At the DFT (LDA) level, VMoC₂ in P3̄m1, no. 164 shows a volume of 9.5 Å³ per atom. According to DFT (PBEsol), a neutral Al-on-W antisite in Ti4WAl2C3 in R3m (40-atom cell) has a density of states within about 0.4 eV of the Fermi level of 0.357 states/eV per atom. At the HSEsol level, the (0001) facet of Mn₃Cr₂V₄ in P3̄m1, no. 164 (14.9-Å-thick slab) shows a work function of 4.24 eV. At the DFT (r2SCAN) level, the (100) facet of Zn₂Hg₃Te₅ in I4̄m2, no. 119 (4.5-Å-thick slab) shows an ionization energy of 5.24 eV. At the r²SCAN+SOC level, Ti substituting for Zr (site 2 of 3) in Zr5N2 in P-1 (1 in 20) (remark: doubtful: it includes the strain energy of another functional's geometry) shows a substitution energy of 0.15 eV. At the DFT (r2SCAN) level, vysotskite (PdS) shows a lattice constant a of 6.474 Å and a lattice constant c of 6.636 Å. When it is measured, a = 6.43, c = 6.63 Å (tetragonal). At the HISS+SOC level, H replacing O (4-fold site) in PbO₂ in Pnma, no. 62 (1 in every 16 substituted) shows a density of states within about 0.4 eV of the Fermi level of 0.058 states/eV per atom. According to DFT (r2SCAN), Ge replacing Si in Ni₂USi₂ in Fmmm, no. 69 (1 in every 12 substituted) has a density of states within about 0.4 eV of the Fermi level of 0.671 states/eV per atom, a spin polarisation near the Fermi level of 0.92 %, a net spin moment of the cell of 0.117 μB and a largest spin moment on one atom of 2.179 μB.